With harmonic transition-state theory on RPBE//rev-vdW-DF2, we obtain for the reaction Al(N(CH3)2)3* → Al(N(CH3)2)2* + N(CH3)2* on Al/Sc-terminated Al3Sc(111) precovered with 2.0 acac per nm² (2.03 nm² cell, acac: acetylacetonate) (remark: the layer rearranges into a higher form than its reference, and a lower one may exist; may be too fast, as any rise to the separated fragments isn't counted; the reactant is unbound in this method, so this means little) a log10 of the forward rate constant in s⁻¹ at 200 °C of 5.3, a log10 of the forward rate constant in s⁻¹ at 300 °C of 6.6 and a log10 of the forward rate constant in s⁻¹ at 400 °C of 7.6.

Calculations on Zn(C2H5)* + H* → Zn* + C2H6* on the Pt(111) surface with harmonic transition-state theory on optB88-vdW//rev-vdW-DF2 (remark: the same calculation in rev-vdW-DF2 missed its lab check on barriers) yield a 200 °C forward rate constant per site at unit coverages, log10(k/s⁻¹) of 2.7, a 300 °C forward rate constant per site at unit coverages, log10(k/s⁻¹) of 4.4, a 400 °C forward rate constant per site at unit coverages, log10(k/s⁻¹) of 5.6 and a log10 of the reverse reaction rate per site in s⁻¹ at unit coverages and 300 °C of 2.9.

Calculations on the reaction NbI5* → NbI4* + I* on Si-terminated NbSi2(10-12) precovered with 3.3 N(CH3)2 per nm² (1.53 nm² cell) with harmonic transition-state theory on rev-vdW-DF2 (remark: this method missed its lab check on clean surfaces' barriers; the barrier may be too high, as the path starts above the reactants' lowest state; the saddle has no imaginary mode on a rigid slab; the surface itself rearranges; the layer rearranges into a higher form than its reference, and a lower one may exist; the search may have missed a lower arrangement of the layer; may be too fast, as any rise to the separated fragments isn't counted) yield a log10 of the forward rate constant in s⁻¹ at 200 °C of 2.0, a log10 of the forward rate constant in s⁻¹ at 300 °C of 3.9, a log10 of the forward rate constant in s⁻¹ at 400 °C of 5.1 and a log10(sr) at 300 °C, with sr the reactive sticking coefficient without blocking by the layer of 0.0.

Calculations on the reaction Al(hfac)(CH3)2* → Al(CH3)2* + hfac* on Al/Cu-terminated η2-CuAl(001) (axes b < c < a) (hfac: hexafluoroacetylacetonate) with harmonic transition-state theory on RPBE//rev-vdW-DF2 (remark: the path may rise further; a lower path, on which other bonds change too, may exist; only an estimate, as no saddle converged) yield a log10 of the forward rate constant in s⁻¹ at 200 °C of 1.6, a log10 of the forward rate constant in s⁻¹ at 300 °C of 3.7, a log10 of the forward rate constant in s⁻¹ at 400 °C of 5.2, a log10 of the reverse reaction rate per site in s⁻¹ at unit coverages and 300 °C of 6.8 and a log₁₀ of the surface reaction probability per collision from the gas phase at 300 °C of -10.7.

Calculations on HCOOH* → HCO* + OH* on CH2CHCH2/Ir(111) (CH2CHCH2 precoverage = 2.9 nm⁻²) (lateral cell area: 1.03 nm²) with harmonic transition-state theory on RPBE//rev-vdW-DF2 (remark: the reactant is unbound in this method, so this means little) yield a log10 of the forward rate constant in s⁻¹ at 200 °C of 3.2, a log10 of the forward rate constant in s⁻¹ at 300 °C of 4.7 and a log10 of the forward rate constant in s⁻¹ at 400 °C of 5.7.

Calculations on the reaction CoCp2* → Co(Cp)* + (Cp)* on Co/Si-terminated CoSi(100) precovered with 1.9 (Cp) per nm² (lateral cell area: 1.56 nm²) with harmonic transition-state theory on optB88-vdW//rev-vdW-DF2 (remark: the same calculation in rev-vdW-DF2 missed its lab check on clean surfaces' barriers; a lower path may have been missed; DFT didn't follow the whole path; may be too fast, as any rise to the separated fragments isn't counted) yield a log10 of the forward rate constant in s⁻¹ at 200 °C of -5.3, a log10 of the forward rate constant in s⁻¹ at 300 °C of -2.3, a log10 of the forward rate constant in s⁻¹ at 400 °C of -0.1 and a log10(sr) at 300 °C, with sr the reactive sticking coefficient without blocking by the layer of -8.3.

Calculations on the reaction Si2H6* → 2 SiH3* on Ni/Si-terminated NiSi(111) precovered with 1.9 dmap per nm² (1.54 nm² cell, dmap: 1-dimethylamino-2-propoxide) with harmonic transition-state theory on RPBE//rev-vdW-DF2 (remark: an adsorbed state may be short-lived; the layer has a lower arrangement that the search missed; the reactant is unbound in this method, so this means little) yield a log10 of the forward rate constant in s⁻¹ at 200 °C of 5.9, a log10 of the forward rate constant in s⁻¹ at 300 °C of 7.0 and a log10 of the forward rate constant in s⁻¹ at 400 °C of 7.8.

Calculations on the splitting of surface-bound MoCl5 into adsorbed MoCl4 and one chlorine adatom on the silicon-terminated (110) face of Mo3Si precovered with 14.8 hydrogen atoms per square nanometer (lateral cell area: 1.35 nm²) with harmonic transition-state theory on rev-vdW-DF2 (remark: this method missed its lab check on clean surfaces' barriers; the layer rearranges into a higher form than its reference, and a lower one may exist; a lower path, on which other bonds change too, may exist; may be too fast, as any rise to the separated fragments isn't counted) yield a log10 of the forward rate constant in s⁻¹ at 200 °C of 8.9, a log10 of the forward rate constant in s⁻¹ at 300 °C of 9.6 and a log10 of the forward rate constant in s⁻¹ at 400 °C of 10.1.

Calculations on the reaction SiH2Br2* → SiH2Br* + Br* on Si-terminated Mo5Si3(110) with harmonic transition-state theory on RPBE//rev-vdW-DF2 (remark: it probably has a faster way to split) yield a log10 of the forward rate constant in s⁻¹ at 200 °C of 4.9, a log10 of the forward rate constant in s⁻¹ at 300 °C of 6.3, a log10 of the forward rate constant in s⁻¹ at 400 °C of 7.2, a log10 of the reverse reaction rate per site in s⁻¹ at unit coverages and 300 °C of -1.9 and a log₁₀ of the surface reaction probability per collision from the gas phase at 300 °C of -6.5.

With harmonic transition-state theory on rev-vdW-DF2, we obtain for the reaction cyclo[CH(CH3)CH2CH2CH2CH2]* → cyclo[C(CH3)CH2CH2CH2CH2]* + H* on Hf/N-terminated HfN(100) (remark: this method missed its lab check on barriers) a log10 of the forward rate constant in s⁻¹ at 200 °C of -2.5, a log10 of the forward rate constant in s⁻¹ at 300 °C of 0.0, a log10 of the forward rate constant in s⁻¹ at 400 °C of 1.8, a log10 of the reverse reaction rate per site in s⁻¹ at unit coverages and 300 °C of -1.8 and a log₁₀ of the surface reaction probability per collision from the gas phase at 300 °C of -11.6.

Calculations on the elementary step CH4* → CH3* + H* on the Al/Cu-terminated θ-CuAl2(101) surface with harmonic transition-state theory on RPBE//rev-vdW-DF2 yield a log10 of the forward rate constant in s⁻¹ at 200 °C of -7.4, a log10 of the forward rate constant in s⁻¹ at 300 °C of -4.3, a log10 of the forward rate constant in s⁻¹ at 400 °C of -2.1, a log10 of the reverse reaction rate per site in s⁻¹ at unit coverages and 300 °C of 0.4 and a log₁₀ of the surface reaction probability per collision from the gas phase at 300 °C of -17.1.

With harmonic transition-state theory on r2SCAN+rVV10//rev-vdW-DF2, we obtain for the reaction Ru(chd)(CO)3* → Ru(chd)(CO)2* + CO* on Al-terminated RuAl(100) precovered with 6.2 CH3 per nm² (1.61 nm² cell, chd: 1,3-cyclohexadiene) (remark: the same calculation in rev-vdW-DF2 missed its lab check on clean surfaces' barriers; may be too fast, as any rise to the separated fragments isn't counted) a log10 of the forward rate constant in s⁻¹ at 200 °C of -6.5, a log10 of the forward rate constant in s⁻¹ at 300 °C of -3.6, a log10 of the forward rate constant in s⁻¹ at 400 °C of -1.6 and a log10(sr) at 300 °C, with sr the reactive sticking coefficient without blocking by the layer of -14.8.

Calculations on the reaction Ni(CH2CHCH2)* + O* → Ni(CH2CHCH)* + OH* on Ni(111) with harmonic transition-state theory on r2SCAN+rVV10//rev-vdW-DF2 (remark: the same calculation in rev-vdW-DF2 missed its lab check on barriers) yield a 200 °C forward rate constant per site at unit coverages, log10(k/s⁻¹) of 2.9, a 300 °C forward rate constant per site at unit coverages, log10(k/s⁻¹) of 4.5, a 400 °C forward rate constant per site at unit coverages, log10(k/s⁻¹) of 5.6 and a log10 of the reverse reaction rate per site in s⁻¹ at unit coverages and 300 °C of 3.4.

Calculations on the reaction Ni(CH2CHCH2)(Cp)* → Ni(CH2CCH2)(Cp)* + H* on Si-terminated NiSi2(111) precovered with 5.2 CH3 per nm² (1.15 nm² cell) with harmonic transition-state theory on optB88-vdW//rev-vdW-DF2 (remark: the same calculation in rev-vdW-DF2 missed its lab check on clean surfaces' barriers; DFT didn't follow the whole path; may be too fast, as any rise to the separated fragments isn't counted) yield a log10 of the forward rate constant in s⁻¹ at 200 °C of -4.5, a log10 of the forward rate constant in s⁻¹ at 300 °C of -1.3, a log10 of the forward rate constant in s⁻¹ at 400 °C of 1.0 and a log10(sr) at 300 °C, with sr the reactive sticking coefficient without blocking by the layer of -13.1.

Calculations on the reaction SiCl4* → SiCl3* + Cl* on Si-terminated C54-TiSi2(111) precovered with 3.7 N(CH3)2 per nm² (1.36 nm² cell) with harmonic transition-state theory on r2SCAN+rVV10//rev-vdW-DF2 (remark: the same calculation in rev-vdW-DF2 missed its lab check on clean surfaces' barriers; the barrier may be too high, as the path starts above the reactants' lowest state; may be too fast, as any rise to the separated fragments isn't counted) yield a log10 of the forward rate constant in s⁻¹ at 200 °C of -1.8, a log10 of the forward rate constant in s⁻¹ at 300 °C of 0.8, a log10 of the forward rate constant in s⁻¹ at 400 °C of 2.6 and a log10(sr) at 300 °C, with sr the reactive sticking coefficient without blocking by the layer of -12.1.

With harmonic transition-state theory on RPBE//rev-vdW-DF2, we obtain for SiIOCH3(ads) → SiOCH3(ads) + I(ads) on clean Si-terminated ZrSi2(021), axes c < a < b a log10 of the forward rate constant in s⁻¹ at 200 °C of 9.1, a log10 of the forward rate constant in s⁻¹ at 300 °C of 9.7, a log10 of the forward rate constant in s⁻¹ at 400 °C of 10.1 and a log10 of the reverse reaction rate per site in s⁻¹ at unit coverages and 300 °C of 2.2.